r2SCAN meta-GGA run on YS2 (P21/c) finished: elastic constant C44 = 62.9 GPa, elastic constant C55 = 37.9 GPa, elastic constant C66 = 42.3 GPa, elastic constant C15 = 0.0 GPa, elastic constant C25 = 3.6 GPa, elastic constant C35 = 8.0 GPa
r2SCAN meta-GGA run on TiCo3Zn2 (Cmmm) finished: elastic constant C11 = 302 GPa, elastic constant C12 = 35.5 GPa, elastic constant C13 = 104 GPa, elastic constant C22 = 300 GPa, elastic constant C23 = 105 GPa, elastic constant C33 = 232 GPa
r2SCAN meta-GGA run on CdGeAsP (Cc) finished: elastic constant C44 = 47.3 GPa, elastic constant C55 = 47.2 GPa, elastic constant C66 = 26.2 GPa, elastic constant C15 = -0.9 GPa, elastic constant C25 = 1.1 GPa, elastic constant C35 = -1.0 GPa
r2SCAN meta-GGA run on MgZr3N (Pmmm) finished: elastic constant C11 = 210 GPa, elastic constant C12 = 58.2 GPa, elastic constant C13 = 39.0 GPa, elastic constant C22 = 224 GPa, elastic constant C23 = 66.5 GPa, elastic constant C33 = 169 GPa